r2SCAN+rVV10, from the Fermi surface run on trigonal TiTaTe4 (space group P-3m1, trigonal) finished: directionally averaged Drude plasma energy = 3.30 eV